First-principles data

When a Zn atom (bonded to 6 O at 1.93 to 2.29 Å; 0.1 Å into the amorphous Al2O3 from the interface) in a stack of bilayer of a-Al2O3 on top of a-InGaZn4O7 is calculated with r2SCAN ΔSCF on HSE06 geometries (remark: atoms' shifts narrowly missed their lab check; one small model of the interface; includes this model's interface dipole), the core-level Zn 2p binding-energy shift (relative to the mean line inside the amorphous InGaZn4O7) is -0.34 eV.

When the etch step (*F)2(*O)2(*OH)GaF → the surface without it + GaF3(g) (GaF3 leaving; once the site has reacted with 3 HF) on clean amorphous InGaZnO4 surface (1.16 nm^2 surface supercell) is calculated with r2SCAN+rVV10 (remark: not checked against measurements; one patch of a glass that a learned potential made; other bonds change too; the products lie above the transition state; the saddle covers only part of the step; the saddle may be that of another motion), the activation barrier is 1.54 eV and the overall barrier (largest rise from any state to a later one, desorption included) is 3.77 eV.

When CH3NH* → CH3N* + H* on Ni(111) is calculated with harmonic transition-state theory on optB88-vdW//rev-vdW-DF2 (remark: the same calculation in rev-vdW-DF2 missed its lab check on barriers), the log10 of the forward rate constant in s⁻¹ (200 °C) is 8.0, the log10 of the forward rate constant in s⁻¹ (300 °C) is 9.0, the log10 of the forward rate constant in s⁻¹ (400 °C) is 9.7 and the log10 of the backward rate constant in s⁻¹ (300 °C, per site at unit coverages) is 3.5.

We ran DFT-PBEsol on randomly distributed Al_Sc substitutional defects in Al1 Sc1 (space group Pm-3m, No. 221) (defect-to-lattice-site ratio 6.1:100, corresponding to 12% of the scandium positions) (remark: many defects may have changed form on relaxing; a cell changed shape, which a film might not allow) and found that its density of states at the Fermi level is 0.54 states/(eV atom).

When interstitial H near the interface of amorphous HfO2 on amorphous SiO2 (4.0 Å into the amorphous HfO2 from interface 2, bonded to 1 O at charge +1, bonded to 3 Hf at charge -1) is calculated with TASK (remark: one site in one model; shallow levels aren't counted; its depth differs with its charge), the stable charge with the Fermi level at the VBM of amorphous HfO2 is 1 e and the stable charge with the Fermi level at the CBM of amorphous HfO2 is -1 e.

We ran rev-vdW-DF2 on an ordered monolayer of the phosphonic acid C6H7O3P (R-PO(OH)2 → RPO3H* + ½ H2, R = phenyl) on Ta(110) (clean surface) (3.72 molecules/nm², 2 per cell) (remark: this kind of calculation missed its lab check; such tilts were far too large) and found that its mean tilt of the tails from the surface normal is 31.5 degrees.

When carbon outdiffusion at the ruthenium (10-10) surface (1.4 C/nm², most stable site at 2.15–4.3 Å depth → most stable site at depth ≤ 2.15 Å) is calculated with RPBE on rescaled rev-vdW-DF2 geometries, the overall barrier (without zero-point energy) is 1.52 eV.

When the surface reaction SiF* + H* → HF* + Si* on the Si-terminated tetragonal MoSi2(112) surface is calculated with harmonic transition-state theory on optB88-vdW//rev-vdW-DF2 (remark: the same calculation in rev-vdW-DF2 missed its lab check on barriers), the log10 of the backward rate constant in s⁻¹ (300 °C, per site at unit coverages) is 7.0.

We ran rev-vdW-DF2//r2SCAN+rVV10 on the reaction O-H* + HfI4 → O-HfI3* + HI at a full inhibitor layer of ethanol (bound by EtOH + OH* → C2H5O* + H2O; 5.9 per nm²) on amorphous HfO2 surface with an OH density of 6.7 nm⁻² (simulation cell cross-section 1.19 nm²) (remark: not checked against measurements; one patch of a glass that a learned potential made) and found that its reaction energy (from the separated reactants to the adsorbed products) is 0.53 eV.

When the gas-phase reaction HfI4 + H2O → HfI3(OH) + HI is calculated with PBE0-D3(BJ) (remark: not checked against measurements; the barrier from the reactants' complex may be much higher), the activation enthalpy at 298 K (one step, from separated reactants) is 16.6 kJ/mol and the activation entropy at 298 K and 1 bar (one step, from separated reactants) is -129 J/(mol K).

We ran harmonic transition-state theory on optB88-vdW//rev-vdW-DF2 on the reaction RhCl(PF3)2* + H* → Rh(PF3)2* + HCl* on Rh(211) (remark: the same calculation in rev-vdW-DF2 missed its lab check on barriers; a bond is so stretched that an adsorbate may be little more than its pieces; freeing the products takes more than this barrier; the barrier may be far too high, as the path may not begin at the reactant's lowest pose; probably too high; only an estimate, as no saddle converged; a reactant or product has no intact minimum) and found that its log10 of the forward rate constant in s⁻¹ (200 °C, per site at unit coverages) is 1.9, its log10 of the forward rate constant in s⁻¹ (300 °C, per site at unit coverages) is 4.2 and its log10 of the forward rate constant in s⁻¹ (400 °C, per site at unit coverages) is 5.8.

We ran DFT (r2SCAN) on a Ga atom (bonded to 4 O; 3.91 Å from the defect) at interstitial H (charge -1; as a hydroxyl; nearest metals Ga at 2.4 Å, In at 2.5 Å, Ga at 3.0 Å, In at 3.3 Å and Ga at 3.3 Å) in a-In–Ga–Zn–O with cation ratio In:Ga:Zn = 1:2:1 (remark: not checked against measurements; a learned potential made the glass; metals trap two of the electrons, and in HSE06 such forms are almost never as stable as charge +1; includes a lasting rearrangement of the glass; without the cell's charged background, about 0.2 eV higher per unit of positive charge; with the core hole its sign may differ) and found that its initial-state Ga 1s binding-energy shift (relative to its element's mean in the defect-free film) is 0.30 eV and its initial-state Ga 1s binding-energy shift (relative to the same atom without the defect) is 0.08 eV.